DFT results

- Be₃LaYAs₄ (P-6m2, No. 187): DFT-PBE DOS within ~0.4 eV of EF 0.212 states/eV per atom